Calculated properties

amorphous SiO2 with 4.1 OH per nm², carrying the product of O-H* + Ru(dmpd)2 → O-Ru(dmpd)* + Hdmpd, H2 adsorbed, 1.45 nm² cell | transition-state theory on r2SCAN+rVV10 (remark: not checked against measurements; one patch of a glass that a learned potential made; the precursor's own reaction is doubtful; the slab has a lower form) | Arrhenius Ea for molecular desorption at 250 °C 0.50 eV | log10 A (s⁻¹), molecular desorption, 250 °C 15.5 | log10 of the rate coefficient for molecular desorption in s⁻¹ at 150 °C 9.6 | log10 of the rate coefficient for molecular desorption in s⁻¹ at 250 °C 10.7 | log10 of the rate coefficient for molecular desorption in s⁻¹ at 350 °C 11.5 | log10 of the rate coefficient for molecular desorption in s⁻¹ at 450 °C 12.0
amorphous Si3N4 with 4.3×10¹⁴ cm⁻² NH2 and 4.3×10¹⁴ cm⁻² NH, (2,4-dimethylpentadienyl)(ethylcyclopentadienyl)ruthenium adsorbed on a full inhibitor layer of acetic acid (bound by AcOH + NH2* → C2H3O2* + NH3; 4.3 per nm²), less one molecule per cell,, 1.16 nm² cell | transition-state theory on HSE06-D3(BJ)//r2SCAN+rVV10 (remark: not checked against measurements; one patch of a glass that a learned potential made; the slab has a lower form; with estimated vibrations) | Arrhenius Ea for molecular desorption at 250 °C 0.95 eV | log10 of the rate coefficient for molecular desorption in s⁻¹ at 150 °C 7.5 | log10 of the rate coefficient for molecular desorption in s⁻¹ at 250 °C 9.7 | log10 of the rate coefficient for molecular desorption in s⁻¹ at 350 °C 11.2